{"compound": "Ta₈Nb₂Pd", "space_group": "#12", "system": "+1.6% strain along the [010] axis, no transverse cell relaxation", "method": "GGA-PBEsol", "computed band gap [eV]": 0.00}